Simulation summary

## Mo(C₆H₆)(CO)₃* → Mo(CO)₃* + C₆H₆* on NH-precovered Mo(110) (9.1 NH/nm²), cell cross-section 1.75 nm^2
r2SCAN+rVV10//rev-vdW-DF2 results
remark: the same calculation in rev-vdW-DF2 missed its lab check on clean surfaces' barriers; the layer rearranges into a lower form than its reference; counts from the reactant's rearranged layer; the top may be too high, as its layer is in a higher form than the reactant's; only an estimate, as no saddle converged
activation energy from the adsorbed reactant: 2.30 eV

## dissociation of cyclo[CH(O)CHCH₂CH₂CHCH]* into chd* and O* on the Ir(100) surface, chd: 1,3-cyclohexadiene
r2SCAN+rVV10//rev-vdW-DF2 results
remark: the same calculation in rev-vdW-DF2 missed its lab check
activation energy from the adsorbed reactant: 1.03 eV

## Al(iPr-amd)(CH₃)₂* → Al(CH₃)₂* + iPr-amd* on Al-terminated NiAl(100), iPr-amd: N,N'-diisopropylacetamidinate
rev-vdW-DF2 results
remark: this method missed its lab check
activation energy from the adsorbed reactant: 0.61 eV
transition-state energy relative to the gas-phase reactant: -1.64 eV

## reaction Al(CH3)* → Al* + CH3* on Al-terminated γ-TiAl(110) precovered with 11.0 C per nm², cell cross-section 1.37 nm^2
RPBE//rev-vdW-DF2 results
remark: the surface itself rearranges; the layer rearranges into a lower form than its reference; the layer has a lower arrangement that the search missed; the saddle has no imaginary mode on a rigid slab; counts from the reactant's rearranged layer; may include a further rebuilding of the surface
activation energy from the adsorbed reactant: 1.26 eV